DFT results

Within r2SCAN, La2Co4InGe3 [P-4m2] is found to have a fractional change in magnetic moment per fractional change in volume of 1.68 and a bulk modulus of elasticity of 86.2 GPa.
VFe₄ [I4/m, tetragonal] was studied in r2SCAN, where its fractional change in magnetic moment per fractional change in volume equals 0.92 and its bulk modulus of elasticity equals 166 GPa.